Q: What does transition-state theory on optB88-vdW//r2SCAN+rVV10 give for Mo(CO)6 adsorbed on a full inhibitor layer of 1-hexyne (bound by BuCCH → C6H9* + ½ H2; 5.6 per nm²) on bare TiN(100) (1.78 nm² cell) (remark: not checked against measurements; its electronic state is in doubt; with estimated vibrations)?
A: The log10 of the rate constant of molecular desorption in s⁻¹ (150 °C) is 12.4.

Q: What does transition-state theory on optB88-vdW//r2SCAN+rVV10 give for the reaction [C2H3O2]* + Ru(cymene)(chd) → [C2H3O2]Ru(cymene)* + chd (Ru(cymene)(chd) = (1,3-cyclohexadiene)(p-cymene)ruthenium) at a full inhibitor layer of acetic acid (bound by AcOH → C2H3O2* + ½ H2; 7.6 per nm²) on bare Ru(0001) surface (1.57 nm² cell, gas at 10 Pa) (remark: not checked against measurements; a spectator ligand has slipped on or left its metal; from a constrained structure, not a true saddle; the constraint may raise the top; with estimated vibrations)?
A: The log10 of the net rate per site in s⁻¹, ignoring competing reactions (150 °C) is -29.5, the log10 of the net rate per site in s⁻¹, ignoring competing reactions (250 °C) is -23.7 and the log10 of the net rate per site in s⁻¹, ignoring competing reactions (350 °C) is -20.0.

Q: What does transition-state theory on ωB97M-V//r2SCAN+rVV10 give for the reaction Ru(tmm)(CO)3 → RuC7H6O3* (in which the surface's O-H bond parts; Ru(tmm)(CO)3 = tricarbonyl(trimethylenemethane)ruthenium) at a full inhibitor layer of (dimethylamino)trimethylsilane (bound by SiMe3(NMe2) + H* → SiC3H9* + C2H7N; 3.1 per nm²) on hydroxylated monoclinic HfO2(-111), with 2.3 terminal OH and 2.3 bridging OH per nm² (1.31 nm² cell, gas at 10 Pa) (remark: not checked against measurements; a higher saddle may lie on the way; with estimated vibrations)?
A: The Arrhenius activation energy of the reaction from the adsorbed state (250 °C) is 3.53 eV, the log10 of the rate constant of the reaction from the adsorbed state in s⁻¹ (250 °C) is -22.6 and the log10 of the forward rate per site in s⁻¹, ignoring the reverse reaction (250 °C) is -32.4.

Task: estimate the transition-state theory on r2SCAN+rVV10 result for the reaction O-H* + SiH2I2 → O-SiHI2* + H2 at a full inhibitor layer of (dimethylamino)trimethylsilane (bound by SiMe3(NMe2) + H* → SiC3H9* + C2H7N; 2.8 per nm²), less one molecule per cell, on amorphous SiO2 with 4.1 OH per nm² (1.45 nm² cell, gas at 10 Pa) (remark: not checked against measurements; a higher saddle may lie on the way; an unconfirmed saddle; one patch of a glass that a learned potential made; the slab has a lower form; with estimated vibrations).
Answer: log10 of the net rate per site in s⁻¹, ignoring competing reactions (250 °C) -13.8, log10 of the net rate per site in s⁻¹, ignoring competing reactions (400 °C) -10.9 and log10 of the net rate per site in s⁻¹, ignoring competing reactions (550 °C) -9.1

Task: estimate the optB88-vdW//r2SCAN+rVV10 result for the reaction HfCl4 → HfCl3* + Cl* at a full inhibitor layer of FC6H4NH2 (bound by FC6H4NH2 → C6H5NF* + ½ H2; 5.4 per nm²), less one molecule per cell, on bare Cu(111) surface (1.48 nm² cell) (remark: not checked against measurements; the inhibitors move aside, over an unknown barrier).
Answer: reaction energy (from the separated reactants to the adsorbed products) 0.34 eV

Task: estimate the transition-state theory on optB88-vdW//r2SCAN+rVV10 result for the reaction [C6H6N]* + Hf(NMe2)4 → NMe2* + [C6H6N]Hf(NMe2)3 (Hf(NMe2)4 = tetrakis(dimethylamido)hafnium) at a full inhibitor layer of aniline (bound by aniline → C6H6N* + ½ H2; 3.5 per nm²), less one molecule per cell, on W(110) surface covered by half a monolayer of oxygen on triply coordinated sites in a (2×1) pattern (1.70 nm² cell, gas at 10 Pa) (remark: not checked against measurements; from a constrained structure, not a true saddle; with estimated vibrations).
Answer: log10 of the rate constant of the reaction from the adsorbed state in s⁻¹ (250 °C) -13.2